Simulation summary

formula; symmetry; system; expt.; functional; remark; result
MnZn3; P63/mmc; -; MnZn3 (α): ordered moment 2.5 μB (for Mn, neutron diffraction); RPBE; -; "density of states within about 0.2 eV of the Fermi level 0.401 states/eV per atom; spin polarisation near the Fermi level -19.18 %; largest spin moment on one atom 3.147 μB"
orthorhombic SnSi3C2Ge2; Pmm2; +0.8% biaxial strain parallel to (001); -; DFT-r2SCAN; -; "density of states within about 0.2 eV of the Fermi level 0.252 states/eV per atom; mean in-plane stress, positive in tension 0.928 GPa"
hexagonal VMoS2Se2; P-6m2; in the WMoS2Se2 lattice; -; DFT (LDA); -; "density of states within about 0.2 eV of the Fermi level 0.474 states/eV per atom; spin polarisation near the Fermi level -2.90 %; largest spin moment on one atom 0.353 μB"
trigonal GeSn2; P-3m1; -; -; DFT-PBE; -; density of states within about 0.2 eV of the Fermi level 0.110 states/eV per atom
hexagonal TaSSe; P-6m2; -; -; DFT-r2SCAN; -; density of states within about 0.2 eV of the Fermi level 0.751 states/eV per atom
hexagonal SbAgSn2Al2; P-6m2; under an applied pressure of 6 GPa; -; DFT (LDA); doubtful; density of states within about 0.2 eV of the Fermi level 0.335 states/eV per atom
SrFe2TiO6; P4/mmm; -; -; DFT-r2SCAN; -; "density of states within about 0.2 eV of the Fermi level 0.393 states/eV per atom; spin polarisation near the Fermi level 12.17 %; largest spin moment on one atom 3.388 μB"
hexagonal MnNiP; P-62m; -; -; DFT-PBE; -; "density of states within about 0.2 eV of the Fermi level 0.599 states/eV per atom; spin polarisation near the Fermi level -64.69 %; largest spin moment on one atom 2.226 μB"
orthorhombic LiSb2; Cmcm; -0.75% biaxial strain parallel to (100); -; r2SCAN+D3(BJ); -; density of states within about 0.2 eV of the Fermi level 0.359 states/eV per atom
WMoN2; P-3m1; +4.5% shear strain between [0001] and [1-100]; -; DFT-PBE; -; "density of states within about 0.2 eV of the Fermi level 0.459 states/eV per atom; mean Fermi velocity 7.023 10⁵ m/s; energy relative to the unstrained cell 17.27 meV/atom; shear stress 12.13 GPa"
orthorhombic TaNb2N3; Immm; under an applied pressure of 4 GPa; -; DFT-PBE; -; density of states within about 0.2 eV of the Fermi level 0.453 states/eV per atom
Ni2GeSi; Pmm2; -1% uniaxial strain along [100]; -; PBE+D2; -; "density of states within about 0.2 eV of the Fermi level 0.319 states/eV per atom; mean Fermi velocity 5.750 10⁵ m/s"